Simulation summary

r²SCAN+rVV10 predicts that the (100) monoclinic barium bismuthate surface (space group C2/m) has a workfunction of 3.0 eV.
r2SCAN gives the (100) surface of PtCuBe4 (space group F-43m) a workfunction of 4.8 eV.
RPBE gives the (01-12) rhombohedral In3Te2 surface (space group R-3m) a workfunction of 4.1 eV.
r2SCAN predicts that the (221) surface of Ta6FeIr (space group Pm-3) has a workfunction of 3.8 eV.
r2SCAN predicts that the (112) orthorhombic MgBeGa surface (space group Pnma) has a workfunction of 4.0 eV.
r2SCAN gives the (110) tetragonal NiPtZn2 surface (space group P4/mmm) (spin-paired calculation) a workfunction of 4.7 eV.
r²SCAN+rVV10 predicts that the (101) surface of La2Th (space group Immm) has a workfunction of 3.5 eV.
r2SCAN gives the (10-10) hexagonal La3Mg3Ni2Rh surface (space group P-62m) (spin-paired calculation) a workfunction of 2.7 eV.
r2SCAN gives the (101) tetragonal Gd4Cu2O surface (space group I4/mmm) a workfunction of 2.4 eV.
r2SCAN gives the (210) tetragonal Mo2GaB2 surface (space group P4/mbm) a workfunction of 4.7 eV.
r2SCAN predicts that the (001) monoclinic NiCu4Ge surface (space group P21/m) (spin-paired calculation) has a workfunction of 4.8 eV.
r²SCAN+rVV10 gives the (132) orthorhombic Lu3Ru2In surface (space group Cmcm) a workfunction of 3.8 eV.
r2SCAN predicts that the (321) surface of KNi2P4 (space group I4/mmm) (no spin) has a workfunction of 3.9 eV.
r2SCAN predicts that the (101) tetragonal Ru2ZrAl surface (space group P4/mmm) has a workfunction of 4.2 eV.
r²SCAN+rVV10 predicts that the (110) surface of Ac2PtN3 (space group Immm) has a workfunction of 3.2 eV.
r2SCAN gives the (103) surface of TmRh2Ge2 (space group I4/mmm) a workfunction of 4.4 eV.